Computed values

1. a-InZnO (In:Zn = 2:1), In atom (bonded to 4 O; to 5 O without the defect; 2.24 Å from the defect) at an O vacancy (charge 0; the missing O was bonded to 3 In and 1 Zn; nearest metals In at 1.2 Å, In at 2.2 Å, In at 2.4 Å, Zn at 2.6 Å and In at 3.6 Å): r²SCAN (remark: not checked against measurements; a learned potential made the glass; it may ionize in a larger cell; with the core hole its sign may differ) initial-state In 1s core-level shift (CLS) from the mean In binding energy in the defect-free film 0.14 eV, initial-state In 1s core-level shift (CLS) from the same atom's binding energy in the pristine structure 0.50 eV
2. a-InGaZnO (In:Ga:Zn = 3:2:1), In atom (bonded to 6 O; 3.61 Å from the defect) at an O vacancy (charge +2; the missing O was bonded to 1 In, 1 Ga and 2 Zn; nearest metals Ga at 2.3 Å, Zn at 2.3 Å, Zn at 2.5 Å, In at 2.6 Å and Zn at 3.1 Å): r²SCAN (remark: not checked against measurements; a learned potential made the glass; without the cell's charged background, about 0.2 eV higher per unit of positive charge; with the core hole its sign may differ) initial-state In 1s core-level shift (CLS) from the mean In binding energy in the defect-free film -0.16 eV, initial-state In 1s core-level shift (CLS) from the same atom's binding energy in the pristine structure 0.14 eV
3. InGaZnO$_{4}$ in a low-density amorphous state at 5.53 g/cm³, In atom (bonded to 5 O; 3.87 Å from the defect) at an O vacancy with one H 2.2 Å away (charge -1; as H on metal; the missing O was bonded to 2 In and 1 Ga; the metals nearest to the vacant site are In at 1.4 Å, In at 1.9 Å, Ga at 2.9 Å, Zn at 3.0 Å and Ga at 3.1 Å): r²SCAN (remark: not checked against measurements; a learned potential made the glass; it may ionize in a larger cell; metals trap two of the electrons, and in HSE06 such forms are almost never as stable as charge +1; without the cell's charged background, about 0.2 eV higher per unit of positive charge; with the core hole its sign may differ) initial-state In 1s core-level shift (CLS) from the mean In binding energy in the defect-free film -0.08 eV, initial-state In 1s core-level shift (CLS) from the same atom's binding energy in the pristine structure -0.06 eV
4. amorphous In2O3, In atom (neighbours O at 2.04, 2.04, 2.05 and 2.12 Å; nearest metal In at 3.21 Å), defect-free, quenched sample 7: r²SCAN (remark: not checked against measurements; a learned potential made the glass) initial-state In 1s core-level shift (CLS) from the mean In binding energy in the defect-free film 0.34 eV
5. a-InGaZnO (In:Ga:Zn = 10:1:1), In atom (neighbours O at 2.07, 2.09, 2.13, 2.16 and 2.17 Å; nearest metal Zn at 3.21 Å; 2.67 Å from the defect) at interstitial H (charge +1; as a hydroxyl; nearest metals In at 2.7 Å, In at 2.7 Å, In at 2.9 Å, Zn at 3.1 Å and In at 3.1 Å): r²SCAN (remark: not checked against measurements; a learned potential made the glass; without the cell's charged background, about 0.2 eV higher per unit of positive charge; with the core hole its sign may differ) initial-state In 1s core-level shift (CLS) from the mean In binding energy in the defect-free film 0.05 eV, initial-state In 1s core-level shift (CLS) from the same atom's binding energy in the pristine structure 0.27 eV
6. a-InGaO (In:Ga = 1:1), In atom (bonded to 5 O and 1 H; to 6 O without the defect; 2.42 Å from the defect) at an O vacancy holding one H (charge -1; as H on metal; the missing O was bonded to 3 In and 1 Ga; nearest metals In at 1.6 Å, Ga at 1.7 Å, In at 2.4 Å, In at 2.4 Å and Ga at 3.6 Å): r²SCAN (remark: not checked against measurements; a learned potential made the glass; metals trap two of the electrons, and in HSE06 such forms are almost never as stable as charge +1; without the cell's charged background, about 0.2 eV higher per unit of positive charge; with the core hole its sign may differ) initial-state In 1s core-level shift (CLS) from the mean In binding energy in the defect-free film 0.33 eV, initial-state In 1s core-level shift (CLS) from the same atom's binding energy in the pristine structure 0.58 eV
7. a-InGaZnO (In:Ga:Zn = 4:1:1), In atom (bonded to 6 O; 2.58 Å from the defect) at an O vacancy holding one H (charge -1; as H on metal; the missing O was bonded to 1 In and 2 Ga; nearest metals Ga at 1.6 Å, In at 1.7 Å, Ga at 2.1 Å, In at 3.5 Å and In at 3.6 Å): r²SCAN (remark: not checked against measurements; a learned potential made the glass; it may ionize in a larger cell; metals trap two of the electrons, and in HSE06 such forms are almost never as stable as charge +1; without the cell's charged background, about 0.2 eV higher per unit of positive charge; with the core hole its sign may differ) initial-state In 1s core-level shift (CLS) from the mean In binding energy in the defect-free film 0.57 eV, initial-state In 1s core-level shift (CLS) from the same atom's binding energy in the pristine structure -0.01 eV
8. amorphous In-Ga-Zn oxide (In:Ga:Zn = 2:1:3), In atom (bonded to 6 O; 3.94 Å from the defect) at interstitial H (charge -1; as H on metal; nearest metals Zn at 1.7 Å, Zn at 1.8 Å, Zn at 1.9 Å, Ga at 3.5 Å and In at 3.5 Å): r²SCAN (remark: not checked against measurements; a learned potential made the glass; usually not the lowest form at this charge; includes a lasting rearrangement of the glass; without the cell's charged background, about 0.2 eV higher per unit of positive charge; with the core hole its sign may differ) initial-state In 1s core-level shift (CLS) from the mean In binding energy in the defect-free film -0.09 eV, initial-state In 1s core-level shift (CLS) from the same atom's binding energy in the pristine structure 0.10 eV
9. a-InGaZnO (In:Ga:Zn = 2:1:2), In atom (bonded to 6 O; 2.67 Å from the defect) at interstitial H (charge +1; as a hydroxyl; nearest metals In at 2.6 Å, Zn at 2.7 Å, In at 2.7 Å, Ga at 2.7 Å and In at 3.0 Å): r²SCAN (remark: not checked against measurements; a learned potential made the glass; without the cell's charged background, about 0.2 eV higher per unit of positive charge; with the core hole its sign may differ) initial-state In 1s core-level shift (CLS) from the mean In binding energy in the defect-free film -0.31 eV, initial-state In 1s core-level shift (CLS) from the same atom's binding energy in the pristine structure 0.34 eV
10. a-InGaZnO (In:Ga:Zn = 2:3:1), In atom (with a share of the trapped electrons; neighbours O at 2.15, 2.20, 2.33 and 2.57 Å; nearest metal In at 2.88 Å; 3.06 Å from the defect) at interstitial H (charge -1; as a hydroxyl; nearest metals Ga at 2.4 Å, Ga at 2.8 Å, Zn at 2.8 Å, In at 2.9 Å and In at 3.1 Å): r²SCAN (remark: not checked against measurements; a learned potential made the glass; it may ionize in a larger cell; metals trap two of the electrons, and in HSE06 such forms are almost never as stable as charge +1; includes a lasting rearrangement of the glass; without the cell's charged background, about 0.2 eV higher per unit of positive charge; with the core hole its sign may differ) initial-state In 1s core-level shift (CLS) from the mean In binding energy in the defect-free film 0.16 eV, initial-state In 1s core-level shift (CLS) from the same atom's binding energy in the pristine structure -0.38 eV
11. amorphous In-Zn oxide (In:Zn = 5:1), In atom (bonded to 5 O; 2.98 Å from the defect) at an O vacancy holding two H (charge +2; as one H on metal and a hydroxyl; the missing O was bonded to 2 In and 1 Zn; nearest metals Zn at 1.8 Å, In at 2.2 Å, In at 2.5 Å, In at 3.4 Å and In at 3.4 Å): r²SCAN (remark: not checked against measurements; a learned potential made the glass; without the cell's charged background, about 0.2 eV higher per unit of positive charge; with the core hole its sign may differ) initial-state In 1s core-level shift (CLS) from the mean In binding energy in the defect-free film 0.39 eV, initial-state In 1s core-level shift (CLS) from the same atom's binding energy in the pristine structure 0.32 eV
12. amorphous In-Ga oxide (In:Ga = 3:1), In atom (bonded to 6 O; 3.45 Å from the defect) at an O vacancy holding one H (charge -1; as H on metal; the missing O was bonded to 3 In and 1 Ga; nearest metals In at 1.9 Å, In at 2.0 Å, Ga at 2.1 Å, In at 2.7 Å and Ga at 3.7 Å): r²SCAN (remark: not checked against measurements; a learned potential made the glass; it may ionize in a larger cell; metals trap two of the electrons, and in HSE06 such forms are almost never as stable as charge +1; without the cell's charged background, about 0.2 eV higher per unit of positive charge; with the core hole its sign may differ) initial-state In 1s core-level shift (CLS) from the mean In binding energy in the defect-free film 0.19 eV, initial-state In 1s core-level shift (CLS) from the same atom's binding energy in the pristine structure 0.22 eV
13. amorphous In-Ga-Zn oxide (In:Ga:Zn = 3:1:1), In atom (with a share of the trapped electrons; neighbours O at 2.03, 2.26 and 2.30 Å; nearest metal Ga at 2.66 Å; 1.45 Å from the defect) at an O vacancy (charge 0; the missing O was bonded to 2 In and 1 Ga; nearest metals In at 1.4 Å, Ga at 1.8 Å, In at 2.9 Å, In at 3.3 Å and Zn at 3.5 Å): r²SCAN (remark: not checked against measurements; a learned potential made the glass; includes a lasting rearrangement of the glass; with the core hole its sign may differ) initial-state In 1s core-level shift (CLS) from the mean In binding energy in the defect-free film 0.64 eV, initial-state In 1s core-level shift (CLS) from the same atom's binding energy in the pristine structure 0.32 eV
14. a-InZnO (In:Zn = 1:2), In atom (with a share of the trapped electrons; neighbours O at 2.11, 2.17, 2.20 and 2.20 Å; nearest metal Zn at 3.02 Å; 2.08 Å from the defect) at an O vacancy (charge 0; the missing O was bonded to 2 In and 2 Zn; nearest metals Zn at 1.7 Å, In at 2.1 Å, In at 2.1 Å, Zn at 2.7 Å and Zn at 3.3 Å): r²SCAN (remark: not checked against measurements; a learned potential made the glass; it may ionize in a larger cell; with the core hole its sign may differ) initial-state In 1s core-level shift (CLS) from the mean In binding energy in the defect-free film 0.45 eV, initial-state In 1s core-level shift (CLS) from the same atom's binding energy in the pristine structure 0.20 eV
15. a-InGaO (In:Ga = 1:2), In atom (bonded to 4 O; to 5 O without the defect; 3.68 Å from the defect) at an O vacancy (charge 0; the missing O was bonded to 3 Ga; nearest metals Ga at 1.4 Å, Ga at 1.6 Å, Ga at 2.3 Å, In at 3.2 Å and In at 3.7 Å): r²SCAN (remark: not checked against measurements; a learned potential made the glass; includes a lasting rearrangement of the glass; with the core hole its sign may differ) initial-state In 1s core-level shift (CLS) from the mean In binding energy in the defect-free film 0.30 eV, initial-state In 1s core-level shift (CLS) from the same atom's binding energy in the pristine structure 0.35 eV
16. amorphous In-Ga-Zn oxide (In:Ga:Zn = 1:1:2), In atom (bonded to 6 O; 2.82 Å from the defect) at interstitial H (charge +1; as a hydroxyl; nearest metals In at 2.7 Å, In at 2.8 Å, Zn at 2.9 Å, Zn at 2.9 Å and Ga at 3.1 Å): r²SCAN (remark: not checked against measurements; a learned potential made the glass; without the cell's charged background, about 0.2 eV higher per unit of positive charge; with the core hole its sign may differ) initial-state In 1s core-level shift (CLS) from the mean In binding energy in the defect-free film 0.08 eV, initial-state In 1s core-level shift (CLS) from the same atom's binding energy in the pristine structure -0.01 eV
17. amorphous In-Zn oxide (In:Zn = 1:3), In atom (with a share of the trapped electrons; neighbours O at 2.10, 2.13, 2.26, 2.36 and 2.36 Å; nearest metal Zn at 3.00 Å; 2.18 Å from the defect) at an O vacancy (charge 0; the missing O was bonded to 2 In and 2 Zn; nearest metals Zn at 1.8 Å, In at 2.2 Å, In at 2.2 Å, Zn at 2.4 Å and Zn at 3.1 Å): r²SCAN (remark: not checked against measurements; a learned potential made the glass; it may ionize in a larger cell; with the core hole its sign may differ) initial-state In 1s core-level shift (CLS) from the mean In binding energy in the defect-free film 0.61 eV, initial-state In 1s core-level shift (CLS) from the same atom's binding energy in the pristine structure 0.40 eV
18. a-InZnO (In:Zn = 1:1), In atom (bonded to 5 O; to 6 O without the defect; 2.46 Å from the defect) at an O vacancy (charge +2; the missing O was bonded to 3 In and 1 Zn; nearest metals Zn at 1.8 Å, In at 2.5 Å, In at 2.7 Å, In at 2.7 Å and Zn at 3.0 Å): r²SCAN (remark: not checked against measurements; a learned potential made the glass; includes a lasting rearrangement of the glass; without the cell's charged background, about 0.2 eV higher per unit of positive charge; with the core hole its sign may differ) initial-state In 1s core-level shift (CLS) from the mean In binding energy in the defect-free film 0.44 eV, initial-state In 1s core-level shift (CLS) from the same atom's binding energy in the pristine structure 0.33 eV
19. a-InGaO (In:Ga = 2:1), In atom (neighbours O at 2.06, 2.06, 2.07 and 2.17 Å; nearest metal Ga at 3.15 Å; 2.32 Å from the defect) at an O vacancy (charge +2; the missing O was bonded to 2 In and 1 Ga; nearest metals Ga at 2.0 Å, In at 2.3 Å, In at 2.6 Å, Ga at 2.9 Å and Ga at 3.7 Å): r²SCAN (remark: not checked against measurements; a learned potential made the glass; without the cell's charged background, about 0.2 eV higher per unit of positive charge; with the core hole its sign may differ) initial-state In 1s core-level shift (CLS) from the mean In binding energy in the defect-free film 0.75 eV, initial-state In 1s core-level shift (CLS) from the same atom's binding energy in the pristine structure 0.66 eV
20. amorphous In-Ga-Zn oxide (In:Ga:Zn = 5:1:6), In atom (bonded to 5 O; 2.83 Å from the defect) at an O vacancy holding one H (charge +1; as H on metal; the missing O was bonded to 3 In and 1 Zn; nearest metals Zn at 2.0 Å, In at 2.3 Å, In at 2.4 Å, In at 2.8 Å and In at 2.8 Å): r²SCAN (remark: not checked against measurements; a learned potential made the glass; without the cell's charged background, about 0.2 eV higher per unit of positive charge; with the core hole its sign may differ) initial-state In 1s core-level shift (CLS) from the mean In binding energy in the defect-free film 0.34 eV, initial-state In 1s core-level shift (CLS) from the same atom's binding energy in the pristine structure -0.08 eV
21. a-InGaO (In:Ga = 1:5), In atom (bonded to 6 O; 3.72 Å from the defect) at an O vacancy (charge +2; the missing O was bonded to 3 Ga; nearest metals Ga at 1.6 Å, Ga at 2.0 Å, Ga at 2.1 Å, In at 2.9 Å and Ga at 3.6 Å): r²SCAN (remark: not checked against measurements; a learned potential made the glass; without the cell's charged background, about 0.2 eV higher per unit of positive charge; with the core hole its sign may differ) initial-state In 1s core-level shift (CLS) from the mean In binding energy in the defect-free film 0.47 eV, initial-state In 1s core-level shift (CLS) from the same atom's binding energy in the pristine structure 0.40 eV
22. a-InGaZnO (In:Ga:Zn = 5:1:3), In atom (bonded to 6 O; to 5 O without the defect; 2.56 Å from the defect) at interstitial H (charge -1; as a hydroxyl; nearest metals Zn at 2.6 Å, Zn at 2.6 Å, In at 2.6 Å, In at 2.6 Å and Ga at 2.7 Å): r²SCAN (remark: not checked against measurements; a learned potential made the glass; metals trap two of the electrons, and in HSE06 such forms are almost never as stable as charge +1; includes a lasting rearrangement of the glass; without the cell's charged background, about 0.2 eV higher per unit of positive charge; with the core hole its sign may differ) initial-state In 1s core-level shift (CLS) from the mean In binding energy in the defect-free film 0.13 eV, initial-state In 1s core-level shift (CLS) from the same atom's binding energy in the pristine structure -0.19 eV
23. a-InZnO (In:Zn = 1:5), In atom (neighbours O at 2.03, 2.05, 2.05 and 2.10 Å; nearest metal Zn at 2.95 Å), no defects, quench #6: r²SCAN (remark: not checked against measurements; a learned potential made the glass) initial-state In 1s core-level shift (CLS) from the mean In binding energy in the defect-free film 0.33 eV